Calculated properties

At the MS2 level, Al2BAs3 (P3m1) (under uniaxial strain of -0.5% in the [0001] direction) shows a volume of 19.8 Å³ per atom. According to DFT-r2SCAN, WGe5C6 (C222) has a lowest optical phonon at the zone centre (negative if imaginary) of 141.8 cm⁻¹. According to mBJ, Mg4KPAs2 (P4/mmm) has a calculated smallest direct gap of 2.038 eV. At the DFT-r2SCAN level, MoY2O2 (I4/mmm) (remark: not the ground state) shows a density of states within about 0.2 eV of the Fermi level of 0.138 states/eV per atom and a largest spin moment on one atom of 3.571 μB. According to DFT (LDA), MgTiIrAl (F-43m) (+0.8% biaxial strain in the (001) plane) has a calculated smallest direct gap of 1.230 eV. According to LDA+SOC, BaCaAg2As2 (P-3m1) (-2% biaxial strain in the (11-20) plane) has an energy relative to the unstrained cell of 6.908 meV/atom and a mean in-plane stress, positive in tension of -2.482 GPa. At the DFT-PBEsol level, NiGeF6 (R-3) shows a net moment of 0.25 μB per atom. According to DFT-HSE06, ZnCdTe2 (I-42d) has a calculated band gap of 1.82 eV. According to DFT-HSE06, Zr2N2Se (P63/mmc) (under biaxial strain of +1% in the (0001) plane) has a strain normal to the (0001) plane of -0.706 %. According to DFT-r2SCAN, B8 aluminum phosphide has a density of states within about 0.4 eV of the Fermi level of 0.150 states/eV per atom. According to HSEsol+SOC, Zn4Cd3O7 (R3m) has a calculated band gap of 1.20 eV. According to evGW0@PBEsol, BiAuRbCs (Ama2) has a calculated smallest direct gap of 1.540 eV. At the vdW-DF-cx level, cesium hexafluoroosmate(V) (R-3) (under uniaxial strain of +3% in the [1-100] direction) shows a largest spin moment on one atom of 2.166 μB. At the DD-RSH-CAM+SOC level, Rb2TeSOF4 (Cm) shows a calculated smallest direct gap of 5.930 eV. According to PET-OMAD-S (machine-learned potential), MnCo (P-6m2) has an elastic constant C44 of 134.6 GPa, a Poisson's ratio (Hill average) of 0.298, a longitudinal speed of sound in a polycrystal of 7.085 km/s, a transverse speed of sound in a polycrystal of 3.802 km/s and an elastic Debye temperature of 586.6 K. At the DFT-r2SCAN level, GaAl4N5 (I4/m) (+1% uniaxial strain along [001]) shows a volume of 8.5 Å³ per atom. According to MACE-MPA-0+D3(BJ) (machine-learned potential), InAgSeTe (Cc) has a volume of 30.5 Å³ per atom. At the HSEsol level, Pd3Mg2Sb (P-3m1) (under biaxial strain of -1.2% in the (0001) plane) shows a volume of 15.9 Å³ per atom. According to HISS, PdPtSr4 (C2/m) has a volume of 40.5 Å³ per atom. According to DFT-HSE06, Cu2Zr (Cmcm) has an energy of formation of -0.01 eV per atom. According to r2SCAN+D3(BJ)-ATM, Sn2Mg2GeO8 (C2) (remark: doubtful) has a hole mass (harmonic mean over directions) of 2.622 m_e. At the optB88-vdW level, TiZrTe6 (Pm) shows a calculated band gap of 0.00 eV. At the PET-OMAD-S (machine-learned potential) level, copper gallium sulfide (Cc) shows a bulk modulus of 83 GPa. As measured, CuGaS2 (gallite, I-42d) has a bulk modulus of 96 GPa (isothermal, static compression). At the DFT-PBEsol level, MnCr2 (Cmcm) (under biaxial strain of -1.6% in the (010) plane) shows a density of states within about 0.2 eV of the Fermi level of 1.213 states/eV per atom, an energy relative to the unstrained cell of 8.601 meV/atom and a mean in-plane stress, positive in tension of -8.063 GPa.